Simulation summary

Formula & System & Functional & Remark & Result \\
\hline
BC(ads) on Mo(110) & - & optB88-vdW//rev-vdW-DF2 & the same calculation in rev-vdW-DF2 missed its lab check & formation energy w.r.t. BH₃(g) + CH₄(g) + H₂(g) -0.41 eV \\
O interstitial in an amorphous Ga-Zn mixed oxide (Ga:Zn = 2:1 by moles of metal) & local structure when q = 0: peroxide unit, O–Ga/O–Zn = 1.89/2.22 Å for one O and 1.86/2.05 Å for the other, EC − EF = 0, energy referred to ½O₂ & HISS & a learned potential made the glass; not checked against measurements, and a related check on crystals missed; a single hole may be bound too weakly; one site in one model & defect formation energy, q = -1 -0.58 eV \\
an O vacancy near the interface of amorphous HfO2 on amorphous In3GaZn2O8 & 3.4 Å into the amorphous HfO2 from interface 1, at a site bonded to 3 Hf, Fermi level at the VBM of amorphous In3GaZn2O8, against O2 molecules & HSE & one site in one model; the defect moves or rebonds away from this site; not converged with the cell's size; a lower structure may be missing; not checked against measurements & formation energy (q = +2) -0.99 eV \\
N on O's site in amorphous In-Ga-Zn oxide (In:Ga:Zn = 1:1:2) & at an O site originally bonded to In at 2.04 Å, Zn at 2.07 Å, Zn at 2.10 Å, In at 2.17 Å, Fermi level at the conduction band minimum, against ½N2 and ½O2 & HSE & a learned potential made the glass; not checked against measurements, and a related check on crystals missed; one site in one model & defect formation energy, q = +1 5.20 eV; defect formation energy, q = -1 3.59 eV \\